DFT results

r2SCAN predicts that tetragonal Zr2Se (No. 129) has a density of 6.71 g/cm³, a cohesive energy of 5.62 eV/atom and a states at Fermi level of 0.535 per eV per atom.
r2SCAN predicts that orthorhombic Au4W5Ta5 (No. 65) has a density of 18.37 g/cm³, a cohesive energy of 6.74 eV/atom and a states at Fermi level of 0.495 per eV per atom.
r2SCAN predicts that rhombohedral Ga4Ni4Si4H (No. 160) (treated as non-magnetic) has a density of 6.15 g/cm³, a cohesive energy of 4.09 eV/atom and a states at Fermi level of 0.25 per eV per atom.
r2SCAN+D4 gives trigonal Al2GeSe4 (No. 164) a density of 4.25 g/cm³ and an energy above competing phases of 78 meV/atom.